Calculated properties

tetragonal La5Bi4Sb (lanthanum bismuth antimonide) (I4/m, tetragonal) by r²SCAN+rVV10 => volume per atom 36 A^3/atom
YPd3Pt2 (R-3m) by r2SCAN meta-GGA => distance between nearest palladium atoms 2.78 Å, distance between nearest platinum atoms 2.83 Å, shortest Y–Pd bond length 2.83 Å
LiGdO2 (Pnma) by r2SCAN meta-GGA => avg. Bader vol. (Li) 3.1 Å3, avg. Bader vol. (Gd) 14.8 Å3, avg. Bader vol. (O) 16.9 Å3
tetragonal SrMgTiPt2 intermetallic (I-4m2, tetragonal) by r2SCAN meta-GGA => Fermi-level density of states 0.78 per eV per atom